Computed values

Crystal & Space group & Case & Method & Remark & Result & measured \\
\hline
hexagonal Ga$_{3}$Hf$_{3}$Ti$_{2}$ & P6$_{3}$/mcm, #193 & - & r²SCAN & - & G-modulus 88 GPa; tensile modulus 216 GPa & - \\
orthorhombic dimanganese boride & - & - & r²SCAN & - & ρ$_{calc}$ 7.29 g cm⁻³; E$_{hull}$ (compound itself excluded from the hull) 37 meV per atom; cohesive energy E$_{c}$ 4.49 eV per atom; DOS at the Fermi level 0.22 per eV per atom & density 7.19 g/cm³ (orthorhombic, FeCrB type, single crystal, X-ray diffraction) \\
NbFeB & P-62m & - & r²SCAN & - & maximum local magnetic moment 1.82 μB; μ$_{0M}$ 0.13 T; Fermi-level spin polarization magnitude 28 %; min(E$_{non}$-FM) − E$_{FM}$ -129 meV per magnetic atom & - \\
aluminum arsenide & - & - & AFQMC on cohesion (with the RPA's size correction) & - & AFQMC atomization energy per atom 3.90 eV per atom; proportion of the cohesion energy arising from correlation effects 40.5 % & cohesive energy 3.78 eV per atom \\
monoclinic C$_{5}$Ta$_{2}$Ti$_{4}$ & C2/m, #12 & - & r²SCAN & - & average volume per atom 11.4 Å3/atom & - \\
tetragonal Ba$_{2}$CuGe$_{2}$O$_{7}$ & P-42$_{1}$m, #113 & - & r2SCAN+U & - & total magnetic moment per atom 0.00 μB per atom & - \\
monoclinic NiO$_{4}$Te & P2$_{1}$/c, #14 & - & r2SCAN+U & - & ΔH$_{f}$ -1.22 eV per atom & - \\
tetragonal Ba$_{5}$Bi$_{3}$O & I4/mcm, #140 & - & r2SCAN+rVV10 & - & maximum local magnetic moment 0.22 μB; μ$_{0M}$ 0.00 T; min(E$_{non}$-FM) − E$_{FM}$ -7 meV per magnetic atom & - \\
tetragonal PScTi & P4/nmm, #129 & - & r²SCAN & the magnetic order is undecided & maximum local magnetic moment 0.15 μB; μ$_{0M}$ 0.10 T; Fermi-level spin polarization magnitude 12 %; min(E$_{non}$-FM) − E$_{FM}$ 4 meV per magnetic atom & - \\
Y2Ir12Si7 & P-3 & - & r²SCAN & - & bulk modulus 249 GPa & - \\
spinel MgO$_{4}$V$_{2}$ & Fd-3m, #227 & (311) facet & r²SCAN & may be polar & surface energy σ 1.65 J/m^2 & - \\
tetragonal Ag$_{2}$BGaS$_{4}$ & I-4, #82 & - & AFQMC on cohesion (with the RPA's size correction) & - & AFQMC atomization energy per atom 3.86 eV per atom; proportion of the cohesion energy arising from correlation effects 42 % & - \\